Simulation summary

Within HSE, Na$_2$SrHgSb$_2$ [Pmn2$_1$, no. 31] is found to have a calculated min. direct gap of 0.55 eV.